DFT results

| Formula | Symmetry | Method | Incompressibility [GPa] |
|---|---|---|---|
| Au1 C2 Ta4 | P63/mmc | GGA-PBEsol | 253 |
| O3 Sr1 Te1 | P21/c | r²SCAN | 48 |
| Ag1 Ca1 Hg1 La1 O4 | P2/m | r²SCAN | 82 |
| Al7 As1 Ca1 Cd1 Mn11 O48 Si11 | P1 | r2SCAN+U | 169 |